Calculated properties

compound & symmetry & case & experimental value & theory & remark & result \\
\hline
Ni4PdSc & F-43m & - & - & DFT (r2SCAN) & - & lowest zone-center optical phonon frequency (negative if imaginary) 128.9 cm^-1 \\
ZnMoSc2 & P4/mmm & - & - & DFT (PBEsol) & - & lowest zone-center optical phonon frequency (negative if imaginary) 112.0 cm^-1 \\
Sn3Ge8Si & P3m1 & - & - & MACE-MPA-0 (machine-learned potential) & - & lowest zone-center optical phonon frequency (negative if imaginary) 34.01 cm^-1 \\
ThO2 & Fm-3m & at 3 GPa & ThO2 (Fm-3m) at ambient pressure: thermal conductivity 10 W/(m K) & DFT (PBEsol) & - & lowest zone-center optical phonon frequency (negative if imaginary) 294.7 cm^-1; directionally averaged lattice thermal conductivity κL at 300 K 21.60 W m-1 K-1; isotropic average of the lattice thermal conductivity tensor at 300 K in the absence of isotopic disorder 21.62 W m-1 K-1 \\
La2TeS & R-3m & - & - & hybrid DFT (HSE06) & - & lowest zone-center optical phonon frequency (negative if imaginary) 106.8 cm^-1 \\
AgNO3 & R-3c & - & - & vdW-DF2 & - & lowest zone-center optical phonon frequency (negative if imaginary) -49.66 cm^-1 \\
Zn3CdS4 & P-4m2 & using the CdZn3Se4 cell parameters & - & HSE12+SOC & - & lowest zone-center optical phonon frequency (negative if imaginary) 60.27 cm^-1 \\
Ga3InAs4 & Pmm2 & -1% biaxial strain parallel to (010) & - & DFT (PBEsol) & - & lowest zone-center optical phonon frequency (negative if imaginary) 50.86 cm^-1 \\
Zr2HfS4Se2 & P-3m1 & - & - & BEEF-vdW & - & lowest zone-center optical phonon frequency (negative if imaginary) 12.97 cm^-1 \\
Co2Mo & Immm & - & - & DFT (r2SCAN) & doubtful & lowest zone-center optical phonon frequency (negative if imaginary) 155.0 cm^-1 \\
Pt2Ti & Immm & - & - & DFT (r2SCAN) & - & lowest zone-center optical phonon frequency (negative if imaginary) 87.92 cm^-1 \\
CsHS & P2_1/m & - & - & DFT (r2SCAN) & - & lowest zone-center optical phonon frequency (negative if imaginary) 21.88 cm^-1; average high-frequency dielectric constant 2.689; polarization-averaged long-wavelength refractive index 1.640 \\
HgAg2GeS2Se2 & Fmm2 & - & - & PET-OMAD-S (machine-learned potential) & - & lowest zone-center optical phonon frequency (negative if imaginary) 21.31 cm^-1 \\
GaV2C & P6_3/mmc & +1.5% biaxial strain parallel to (0001) & - & DFT (PBEsol) & - & lowest zone-center optical phonon frequency (negative if imaginary) 99.65 cm^-1 \\
AlB3N3Sb & R3m & on the lattice of AlB3N3As & - & MACE-MPA-0 (machine-learned potential) & - & lowest zone-center optical phonon frequency (negative if imaginary) 99.73 cm^-1 \\
MgY2SiN4 & I-42m & - & - & r2SCAN+D3(BJ)-ATM & - & lowest zone-center optical phonon frequency (negative if imaginary) 170.5 cm^-1; average high-frequency dielectric constant 5.575; polarization-averaged long-wavelength refractive index 2.361; ne − no 0.072 \\
PdTe & R-3m & - & - & rVV10 & - & lowest zone-center optical phonon frequency (negative if imaginary) 75.25 cm^-1 \\
RhFe2V & I4/mmm & - & - & DFT (PBEsol) & doubtful & lowest zone-center optical phonon frequency (negative if imaginary) 167.7 cm^-1 \\
Sn2GeSe3 & P3m1 & +1.6% biaxial strain in the (11-20) plane, other dimensions held & - & DFT (PBEsol) & - & lowest zone-center optical phonon frequency (negative if imaginary) 18.57 cm^-1 \\
AuPtMo2 & Cmmm & - & - & DFT (PBEsol) & - & lowest zone-center optical phonon frequency (negative if imaginary) -65.96 cm^-1 \\
PdVSb & F-43m & 2.5 GPa & - & hybrid DFT (HSE06) & - & lowest zone-center optical phonon frequency (negative if imaginary) 176.6 cm^-1 \\
ScBrI2 & Cm & - & - & BEEF-vdW & - & lowest zone-center optical phonon frequency (negative if imaginary) 27.96 cm^-1 \\
PdIr2Y3 & P4/mmm & - & - & MACE-MPA-0 (machine-learned potential) & - & lowest zone-center optical phonon frequency (negative if imaginary) 58.03 cm^-1 \\
MoAs2 & Fd-3m & - & - & rev-vdW-DF2 & - & lowest zone-center optical phonon frequency (negative if imaginary) 36.63 cm^-1 \\
Fe3MoSi2 & P4/mmm & +1.6% uniaxial deformation along [001], cell otherwise fixed & - & MACE-MPA-0 (machine-learned potential) & - & lowest zone-center optical phonon frequency (negative if imaginary) 92.77 cm^-1 \\
InKS & P2_1/m & - & - & DFT (r2SCAN) & - & lowest zone-center optical phonon frequency (negative if imaginary) 51.72 cm^-1; average high-frequency dielectric constant 5.939; polarization-averaged long-wavelength refractive index 2.437 \\
Mg4RbP2As & P4/mmm & - & - & PBEsol+D3(BJ) & - & lowest zone-center optical phonon frequency (negative if imaginary) 55.17 cm^-1 \\
PdSiS3 & C2/m & - & - & rVV10 & - & lowest zone-center optical phonon frequency (negative if imaginary) 52.40 cm^-1 \\
Na2KCsSe2 & P4mm & - & - & DFT (PBEsol) & - & lowest zone-center optical phonon frequency (negative if imaginary) 59.72 cm^-1; average high-frequency dielectric constant 4.128; directionally averaged lattice thermal conductivity κL at 300 K 0.758 W m-1 K-1; phonon thermal conductivity perpendicular to the c-axis at 300 K 0.903 W m-1 K-1; lattice contribution to the c-axis thermal conductivity at 300 K 0.469 W m-1 K-1; isotropic average of the lattice thermal conductivity tensor at 300 K in the absence of isotopic disorder 0.759 W m-1 K-1 \\
Hg2Ge2P3Bi & C2 & - & - & DFT (PBEsol) & - & lowest zone-center optical phonon frequency (negative if imaginary) 24.56 cm^-1 \\
Ru3Ta2Hf & P4/mmm & - & - & DFT (PBEsol) & - & lowest zone-center optical phonon frequency (negative if imaginary) 78.03 cm^-1 \\
YHBrI & P6_3mc & under uniaxial strain of -1% in the [0001] direction & - & rVV10 & - & lowest zone-center optical phonon frequency (negative if imaginary) 20.32 cm^-1 \\